rev-vdW-DF2 gives an ordered monolayer of the carboxylic acid C11H5F17O2 (R-COOH → RCOO* + ½ H2, R = 1H,1H,2H,2H-perfluorodecyl) on bare Al(111) (3.63 molecules per nm², 1 per cell) a number of gauche bonds in the tails of 0 per cell, a mean number of bonds to the surface of 2 per molecule and a mean bond length from the molecule's O to the surface's Al of 1.93 Å. rev-vdW-DF2 gives an ordered monolayer of the alcohol C8H18O (R-OH → RO* + H*, R = octyl, H* on a surface anion) on bare rutile GeO2(110) (4.2 molecules per nm², 3 per cell) (remark: sensitive to the slab's thickness; protons moved, so the layer isn't quite the equation's product) a number of gauche bonds in the tails of 0 per cell, a mean number of bonds to the surface of 1 per molecule and a mean bond length from the molecule's O to the surface's Ge of 1.96 Å. rev-vdW-DF2 gives an ordered monolayer of the amine C12H27N (R-NH2 → RNH2*, R = dodecyl) on clean Pt(111) single-crystal surface (4.28 molecules/nm², 2 per cell) a number of gauche bonds in the tails of 0 per cell, a mean number of bonds to the surface of 1 per molecule and a mean bond length from the molecule's N to the surface's Pt of 2.17 Å. rev-vdW-DF2 gives an ordered monolayer of the amine C18H39N (R-NH2 → RNH2*, R = octadecyl) on clean NiAl(110) (3.46 molecules/nm², 2 per cell) a number of gauche bonds in the tails of 0 per cell, a mean number of bonds to the surface of 1 per molecule and a mean bond length from the molecule's N to the surface's Al of 2.13 Å. rev-vdW-DF2 predicts that an ordered monolayer of the silanetriol C18H40O3Si (O-H* + R-Si(OH)3 → O-Si(OH)2R* + H2O, R = octadecyl) on hydroxylated rutile SnO2(110), with 4.7 terminal OH and 4.7 bridging OH per nm² (3.11 molecules per nm², 2 per cell) (remark: sensitive to the slab's thickness; the silanes aren't cross-linked) has a number of gauche bonds in the tails of 0 per cell, a mean number of bonds to the surface of 1 per molecule and a mean bond length from the molecule's Si to the surface's O of 1.69 Å. rev-vdW-DF2 gives an ordered monolayer of the sulfonic acid C12H26O3S (R-SO3H → RSO3* + H*, R = dodecyl, H* on a surface anion) on clean AlN(10-10) (3.24 molecules/nm², 1 per cell) a number of gauche bonds in the tails of 0 per cell, a mean number of bonds to the surface of 2 per molecule and a mean bond length from the molecule's O to the surface's Al of 1.89 Å. rev-vdW-DF2 predicts that an ordered monolayer of the thiol C4H10S (R-SH → RS* + ½ H2, R = butyl) on clean Re(0001) single-crystal surface (4.36 molecules/nm², 2 per cell) has a number of gauche bonds in the tails of 0 per cell, a mean number of bonds to the surface of 3 per molecule and a mean bond length from the molecule's S to the surface's Re of 2.56 Å. rev-vdW-DF2 gives an ordered monolayer of the alkyne C12H5F17 (Si-H* + R-C≡CH → Si-CH=CHR*, R = 1H,1H,2H,2H-perfluorodecyl) on Si(110) with every atop Si site capped by one H atom (3.19 molecules/nm², 2 per cell) a number of gauche bonds in the tails of 0 per cell, a mean number of bonds to the surface of 1 per molecule and a mean bond length from the molecule's C to the surface's Si of 1.88 Å. rev-vdW-DF2 predicts that an ordered monolayer of the sulfonic acid C18H38O3S (R-SO3H → RSO3* + ½ H2, R = octadecyl) on bare TiN(100) (3.74 molecules per nm², 1 per cell) has a number of gauche bonds in the tails of 0 per cell, a mean number of bonds to the surface of 2 per molecule and a mean bond length from the molecule's O to the surface's Ti of 2.08 Å. rev-vdW-DF2 predicts that an ordered monolayer of the amine C8H19N (R-NH2 → RNH2*, R = octyl) on clean Ir(111) single-crystal surface (4.49 molecules/nm², 2 per cell) has a number of gauche bonds in the tails of 0 per cell, a mean number of bonds to the surface of 1 per molecule and a mean bond length from the molecule's N to the surface's Ir of 2.20 Å. rev-vdW-DF2 gives an ordered monolayer of the alcohol C18H38O (R-OH → RO* + ½ H2, R = octadecyl) on bare Cu(100) (4.51 molecules per nm², 2 per cell) a number of gauche bonds in the tails of 0 per cell, a mean number of bonds to the surface of 4 per molecule and a mean bond length from the molecule's O to the surface's Cu of 2.19 Å.